Calculated properties

We ran r2SCAN+D4 on a (110)-oriented surface of cubic intermetallic Li₂CdTl (space group F4̄3m) (7.1 Å thick) (remark: doubtful: it includes the strain energy of another functional's geometry) and found that its surface energy is 0.7 J/m2.
When a (001)-oriented surface of monoclinic Ni₃Si₄ (nickel silicide) (space group C2/m) (13.5 Å thick) is calculated with LDA (remark: doubtful: it includes the strain energy of another functional's geometry), the surface energy is 1.8 J/m2.
When the (101) surface of AuGaSe2 (space group P42/m) (8.8 Å film) is calculated with r2SCAN, the surface energy is 0.3 J/m2.
We ran HSE06 on a (001)-oriented surface of tetragonal intermetallic AuAl (space group P4/nmm) (5.3 Å thick) (remark: doubtful: it includes the strain energy of another functional's geometry) and found that its surface energy is 0.9 J/m2.
We ran r2SCAN on a (110)-oriented surface of cubic VCrMnSi (vanadium chromium manganese silicide) (space group F4̄3m) (6.0 Å thick) (remark: doubtful) and found that its surface energy is 2.3 J/m2.
When a (0001)-oriented surface of hexagonal intermetallic WNi₃ (space group P6₃/mmc) (6.3 Å thick) is calculated with TM (remark: doubtful: it includes the strain energy of another functional's geometry), the surface energy is 2.8 J/m2.
We ran MACE-MPA-0 (machine-learned potential) on a (100)-oriented surface of orthorhombic Cd₃S₂Te (space group Imm2) (6.4 Å thick) and found that its surface energy is 0.3 J/m2.
When a (112̄0)-oriented surface of trigonal InAlBP₃ (space group P3m1) (9.3 Å thick) is calculated with LDA (remark: doubtful: it includes the strain energy of another functional's geometry), the surface energy is 0.5 J/m2.
We ran PBEsol on a (110)-oriented surface of tetragonal YAlSi (yttrium aluminum silicide) (space group I4₁md) (7.2 Å thick) and found that its surface energy is 1.3 J/m2.
When the (110) surface of Zr3Ti2N5 (space group I4/mmm) (8.9 Å film) is calculated with r2SCAN+D3(BJ)-ATM, the surface energy is 1.7 J/m2.
We ran mBEEF on a (001)-oriented surface of tetragonal Ba₂InO₄ (barium indium oxide) (space group I4/mmm) (13.1 Å thick) (remark: doubtful: it includes the strain energy of another functional's geometry) and found that its surface energy is 0.5 J/m2.
When a (100)-oriented surface of tetragonal Ba₂Sr₂P₂O (space group I4/mmm) (4.8 Å thick) is calculated with PBEsol, the surface energy is 0.6 J/m2.